Calculated properties

Crystal, Space group, Theory, Result
LiTaTeO6, R3, DFT-r2SCAN, energy above the convex hull 0.0 meV atom⁻¹; cohesive energy of the solid 5.29 eV/atom; theoretical density 6.71 g/cm³; DFT+SOC formation energy -2.074 eV/atom
PaP2, P4/nmm, DFT-r2SCAN, occupation n_6d per Pa atom 3.0; occupation n_5f per Pa atom 1.7; Pa 5f-band center vs. EF (occupied states) -1.71 eV; occupation n_3p per P atom 3.3; P 3p-band center vs. EF (occupied states) -3.10 eV
tetragonal Sc3RhO, I4/mcm, DFT-r2SCAN, average QTAIM atomic volume of Sc 11.5 Å^3; average QTAIM atomic volume of Rh 34.3 Å^3; average QTAIM atomic volume of O 11.8 Å^3
V2O3(OH), Pm, DFT-HSE06, computed bandgap energy 1.82 eV
rhombohedral LaCo3Si7, R-3c, DFT-r2SCAN, minimum Co–Si interatomic distance 2.32 angstrom; minimum La–Co interatomic distance 3.00 angstrom
tetragonal Sc3HfCu2, P4mm, DFT-r2SCAN, average QTAIM atomic volume of Sc 14.7 Å^3; average QTAIM atomic volume of Hf 23.4 Å^3; average QTAIM atomic volume of Cu 23.2 Å^3
monoclinic Al2CrO5, C2/c, r2SCAN+U, minimum Al–O interatomic distance 1.81 angstrom; minimum Cr–O interatomic distance 1.85 angstrom
monoclinic MgNb2Co3Bi3, Cc, DFT-r2SCAN, Pugh ratio (K/G) 1.92; speed of sound (longitudinal) 4.65 km s⁻¹; shear wave velocity 2.58 km s⁻¹; average elastic wave velocity vm 2.87 km s⁻¹; characteristic Debye temperature Θ 322 K; minimum phonon thermal conductivity 0.78 W/m-K
C18H24CuN6O6, P-1, r2SCAN+rVV10 shifted to the HSE06 gap, "n (λ = 589 nm, E at 36° to b) 1.60; refractive index n at 44° from [100] (λ = 589 nm) 1.78; refractive index at 589 nm at 53° to the c axis 1.85"
Y6In2N, Fm-3m, DFT-r2SCAN, "plasma energy 2.45 eV; vF,rms 2.64 ×10⁵ m/s; ρ0 × λ 23.8 ×10⁻¹⁶ Ω m²; transport spin polarization 2 %"
triclinic La7PdCl12, P-1, r2SCAN+rVV10, electron effective mass for density of states calculations 2.5 m_0; Nc at 300 K 1e+20 per cm³; energy distance to the next-lowest conduction band with the same spin orientation 0.00 eV; separation between the spin-up and spin-down conduction band minima 0.08 eV; effective mass of holes 2.2 m_0; density-of-states mass md* for holes 2.4 m_0
TiP2O7, P21, DFT-r2SCAN, average QTAIM atomic volume of Ti 6.8 Å^3; average QTAIM atomic volume of P 2.8 Å^3; average QTAIM atomic volume of O 16.0 Å^3